Simulation summary

formula & symmetry & functional & remark & result \\
\hline
Sn₃SeS₅ & #156 & r²SCAN & - & direction-averaged hole mass mh (harmonic mean) 0.569 m_e \\
GaRaO₆I & #149 & r2SCAN+D4 & - & direction-averaged hole mass mh (harmonic mean) 2.104 m_e \\
TiP2S6 & R3 & MN15-L & - & direction-averaged hole mass mh (harmonic mean) 1.299 m_e \\
ordered In₀.₅Ga₀.₅S & #160 & rev-vdW-DF2 & - & direction-averaged hole mass mh (harmonic mean) 0.274 m_e; Voigt–Reuss–Hill shear modulus 17.79 GPa; E_Hill 44.59 GPa; elastic stiffness c11 87.11 GPa; elastic stiffness c12 24.97 GPa \\
ZnKSH & #166 & optB88-vdW & - & direction-averaged hole mass mh (harmonic mean) 0.726 m_e \\
PoTeSe4 & C2 & optPBE-vdW & - & direction-averaged hole mass mh (harmonic mean) 0.212 m_e; highest Gamma-point phonon wavenumber of the calculated cell 176.7 1/cm; mixing energy relative to TeSe₂ and PoSe₂ in the C2 structure 5.168 meV per atom \\
Tl2MgGeS4 & I-42m & r2SCAN+SOC & - & direction-averaged hole mass mh (harmonic mean) 0.726 m_e \\
ZnLiSH & #166 & MS0 & - & direction-averaged hole mass mh (harmonic mean) 0.666 m_e \\
TiSiO₄ & #82 & LDA & doubtful & direction-averaged hole mass mh (harmonic mean) 1.595 m_e \\
Ga₂InYN₄ & #82 & MS2 & - & direction-averaged hole mass mh (harmonic mean) 1.303 m_e \\
AlGa₂BSb₄ & #111 & r²SCAN & doubtful: the gap is so narrow that the bands may be inverted & direction-averaged hole mass mh (harmonic mean) 0.107 m_e \\
Zn₂MgC₃N₆ & #12 & r²SCAN & - & direction-averaged hole mass mh (harmonic mean) 0.864 m_e; mixing energy relative to MgCN₂ and ZnCN₂ in the R3̄m structure 0.612 meV per atom \\
Mg₆GeO₈ & #225 & GGA-PBEsol & - & direction-averaged hole mass mh (harmonic mean) 1.135 m_e; Voigt–Reuss–Hill shear modulus 104.8 GPa; E_Hill 252.4 GPa; elastic stiffness c11 256.8 GPa; elastic stiffness c12 85.08 GPa; elastic stiffness c44 119.7 GPa \\
GaIn₂SbAs₂ & #119 & TASK & - & direction-averaged hole mass mh (harmonic mean) 0.061 m_e \\
ordered In₂Se₂.₅S₀.₅ & #6 & LMBJ & doubtful & direction-averaged hole mass mh (harmonic mean) 0.864 m_e \\
Ba2HFBr2 & P-4m2 & r2SCAN+rVV10 & - & direction-averaged hole mass mh (harmonic mean) 1.941 m_e \\
TiAgNaF₆ & #149 & BEEF-vdW & doubtful & direction-averaged hole mass mh (harmonic mean) 9.136 m_e \\
NbScS₄ & #13 & optB88-vdW & - & direction-averaged hole mass mh (harmonic mean) 0.289 m_e \\
SnNa₂Cl₅F & #8 & HSE & doubtful & direction-averaged hole mass mh (harmonic mean) 3.692 m_e \\
Ga2AlB2P5 & R3m & TASK & - & direction-averaged hole mass mh (harmonic mean) 0.289 m_e \\
Sc₃Gd₃TeO₁₂ & #146 & HSE & - & direction-averaged hole mass mh (harmonic mean) 2.011 m_e; highest spin moment of any atom 6.912 Bohr magnetons; mixing energy relative to Gd₆TeO₁₂ and Sc₆TeO₁₂ in the R3̄ structure 26.46 meV per atom \\
SnCd₄GeO₈ & #12 & HSE12 & doubtful & direction-averaged hole mass mh (harmonic mean) 1.515 m_e \\
Zn₄Mg₂Se₃S₂Te & #1 & r²SCAN & - & direction-averaged hole mass mh (harmonic mean) 0.413 m_e; highest Gamma-point phonon wavenumber of the calculated cell 345.5 1/cm; mixing energy relative to Mg₂Zn₄S₅Te and Mg₂Zn₄Se₅Te in the P3 structure 6.307 meV per atom \\
Li6OTe2 & Fm-3m & GGA-PBEsol & - & direction-averaged hole mass mh (harmonic mean) 0.363 m_e; Voigt–Reuss–Hill shear modulus 17.99 GPa; E_Hill 44.78 GPa; elastic stiffness c11 66.99 GPa; elastic stiffness c12 10.41 GPa \\